Computed values

Co6SnGeSi (P-6) by MACE-MPA-0 (machine-learned potential) → formation energy -0.07 eV/atom